{"formula": "OH-bearing amorphous Al2O3, rearranged", "case": "recoil ejection of Al(OH) from the surface, kick along the outward normal to the group Al(OH) as a whole, which has 3 Al-O bonds to the surface and whose Al lies 1.63 Å below the highest atom, 1.11 nm² cell at 0 K, one trajectory after a recoil of 17.14 eV", "xc": "r²SCAN molecular dynamics", "remark": "a learned potential made the glass", "angle of its flight from the normal (as the Al(OH)2 comes clear) [degrees]": 32, "kinetic energy of its lateral motion (as the Al(OH)2 comes clear) [eV]": 0.54, "kinetic energy of its rotation and vibration (as the Al(OH)2 comes clear) [eV]": 2.55, "kinetic energy of the slab (as the Al(OH)2 comes clear) [eV]": 1.50, "largest displacement in the slab (as the Al(OH)2 comes clear) [Å]": 1.15}